optB86b-vdW on r2SCAN geometries predicts that tin on the cobalt site (Sn(Co)) in cobalt disilicide (#225) (remark: not checked against measurements) has a defect formation energy of dissolved Sn, chemical potentials fixed by bulk Sn and bulk Co of 3.99 eV.
r2SCAN ΔSCF predicts that the complex formed by a native oxygen interstitial and germanium on the silicon site (O(i)–Ge(Si)) in α-quartz silicon dioxide (charge 0, atom: Ge with 4 O at 1.73 to 1.77 Å, part of the defect) (remark: such values missed their lab check) has a Ge 2p XPS chemical shift vs. Ge on the Si site (q = 0) of -0.05 eV, a Ge 2p BE shift due to initial-state effects, relative to the Ge-on-Si defect at q = 0 of 0.05 eV and a final-state contribution to the Ge 2p core-level shift relative to Ge on the Si site in charge state 0 of -0.10 eV.
rev-vdW-DF2 predicts that near-surface diffusion of C away from the bulk in Ni/Si-terminated NiSi(111) (axes b < a < c, 1.3 C atoms/nm², from its most stable site up to 2.15 Å deep to that on the surface) (remark: not checked against measurements; a host atom moved far off its site; the saddle leads to a state with a displaced host atom) has an E_a (overall, without ZPE) of 0.72 eV, a ZPE correction to E_a of -0.02 eV and a kinetic prefactor (300 °C) of 5.8e+12 s⁻¹.
LAK on r2SCAN geometries gives Al-substituted Si3Ge (P-4m2, 3.12% of Ge atoms replaced, dopant density 3.8×10²⁰ cm⁻³) (ordered alloy, periodic array of neutral dopants, at the undoped r2SCAN lattice, no spin-orbit coupling) (remark: not checked against measurements) an E_VBM − E_F of 0.175 eV and an E_C − E_F of 1.066 eV.
r2SCAN (VASP) gives Al_C at the (111) intrinsic stacking fault in carbon (#227) (charge -1, relative to its site in the bulk) (remark: not checked against measurements) a site energy ΔE in a hexagonal (ABA) stacking environment, 0.3 Å from the central plane of the planar defect of -0.603 eV, a site energy ΔE in a hexagonal (ABA) stacking environment, 1.8 Å from the central plane of the planar defect of -0.195 eV, a site energy at 2.3 Å from the fault center (cubic stacking) of -0.353 eV, a site energy at 3.9 Å from the fault center (cubic stacking) of 0.080 eV and a site energy at 10.1 Å from the fault center (cubic stacking) of 0.000 eV.
PBEsol + Landauer transport predicts that the bcc W(110) / fcc Al(111) junction (listed from the bottom up, matched at 14:15 surface cells, strained by up to 1.6%, each crystal's close-packed rows turned from the last one's by 11°) (remark: the same calculation in r2SCAN missed its lab check; an idealized interface) has a resistance-area product of 1.79 fΩ m², a R̄ (incident from bottom W) of 56.9 %, a mean electron reflectance for downward incidence from the upper Al of 75.4 % and a Landauer conductance divided by cross-sectional area of 0.3705 ×10¹⁵ S/m².
scalar-relativistic r2SCAN gives an isolated pair of neutral Xe and Hg atoms (lowest electronic state found, relative to the separate atoms) (remark: not checked against measurements) an interatomic potential at 2.6 Å of 1.369 eV, an interatomic potential at 2.8 Å of 0.737 eV, an interatomic potential at 3 Å of 0.381 eV, an interatomic potential at 3.25 Å of 0.150 eV, an interatomic potential at 3.5 Å of 0.045 eV and an interatomic potential at 3.75 Å of 0.001 eV.
RPBE + harmonic transition-state theory on rescaled r2SCAN geometries and vibrations gives interstitial oxygen (O(i)) diffusion in Ni2Al3 intermetallic (#164) (in the fastest direction, within the (001) plane) (remark: not checked against measurements; a lower path may have been missed; reaching this path from the most stable site may cost more) a log10 of the diffusion coefficient in m²/s at 100 °C of -17.8, a log10 of the diffusion coefficient in m²/s at 400 °C of -13.2, a log10 of the diffusion coefficient in m²/s at 800 °C of -11.1, an activation energy for diffusion from the Arrhenius slope at 400 °C of 0.76 eV and a log₁₀[D₀/(m² s⁻¹)] at 400 °C of -7.5.
DD-r2SCAN gives a nitrogen substitutional (N(Ge)) in diamond-cubic germanium (#227) (net spin 0 μB at charge +1 and 1 μB at charge 0) (remark: such values missed their lab check) a vertical emission energy for radiative electron capture at charge state +1 of 0.46 eV, a vertical optical ionization energy, electron to the conduction band, initial charge state 0 of 0.52 eV, a vertical photoluminescence energy for hole capture at charge 0 of 0.18 eV and a Franck-Condon photoionization energy for hole release from charge +1 of 0.24 eV.
RPBE//rev-vdW-DF2 gives the reaction Ru(hfac)(CO)* → Ru(hfac)* + CO* on Ru(0001) (hfac: hexafluoroacetylacetonate) an activation energy (E_a) relative to the adsorbed reactant state of 0.50 eV.
r2SCAN+rVV10 with HSE06 band edges + a hydrogenic model with r2SCAN's band mass gives chlorine on the selenium site (Cl(Se)) in wurtzite cadmium selenide (remark: spin-orbit coupling matters here, and is left out; this method missed its lab check) a (+1/0) defect level above the top of the valence band of 1.57 eV and a (+1/0) defect level below the bottom of the conduction band of 0.02 eV.
ωB97M-V//r2SCAN+rVV10 gives the reaction Ga* + 3 F* + 3 Al(CH3)3(g) → Ga vacancy + Ga(CH3)3(g) + 3 AlF(CH3)2(g) at a top Ga atom (originally bonded to 5 F) on amorphous GaF3 model (1.39 nm² cell) (remark: r2SCAN+rVV10 missed its lab check on which materials etch; one site of one small amorphous model) a total reaction energy per atom removed of -0.55 eV.
HISS + one-dimensional multiphonon theory with HSE06 coupling predicts that a fluorine interstitial (F(i)) in wurtzite gallium(III) nitride (#186) (net spin 1 μB at charge 0 and 0 μB at charge -1) (remark: one charge is never the lowest (negative U); such values missed their lab check badly, and real capture can be far faster) has a direct non-radiative multiphonon capture cross-section for electrons at room temperature, defect initially in charge state 0 of 1.4e-20 cm².
scalar-relativistic r2SCAN gives an isolated Y⁰–Rh⁰ atom pair (lowest electronic state found, the interaction energy over the bare nuclei's repulsion) (remark: not checked against measurements) a screening function Φ(R = 1.3 Å) of 0.00194, a screening function Φ(R = 1.4 Å) of 0.00114, a screening function Φ(R = 1.5 Å) of 0.000587, a screening function Φ(R = 1.6 Å) of 0.000207, a screening function Φ(R = 1.8 Å) of -0.000215 and a screening function Φ(R = 2 Å) of -0.000384.
harmonic transition-state theory on rev-vdW-DF2 predicts that Al–Cl bond scission in AlCl* to give Al* and Cl* on Al-terminated Al3Ta(110) (remark: this method missed its lab check on barriers; the saddle is mainly another motion than the bond's breaking) has a log10 k_fwd (s⁻¹) at 200 °C of 11.1, a log10 k_fwd (s⁻¹) at 300 °C of 11.4, a log10 k_fwd (s⁻¹) at 400 °C of 11.6, a common logarithm of the rate constant of the back reaction in s⁻¹ per site, at 300 °C and unit coverages of 8.9 and a log10 of the probability of reaction per surface impingement from the gas at 300 °C of 0.0.
ωB97M-V/SMD//B3LYP-D4 predicts that the Si–O bond-breaking reaction of the SiO2 model cluster Si(OSiH3)2F-OSiH3 with HF and AcOH in water (3 further explicit waters, etchant at 1 mol/L, its parts already together, associative path) (remark: this method missed its lab check) has a Gibbs energy of activation at 25 °C taken as the largest increase from the reactants or any preceding minimum of 44.0 kJ mol⁻¹ and a log10 of the Eyring rate constant per bond (s⁻¹) at 25 °C and 1 M preassociated etchant of 5.1.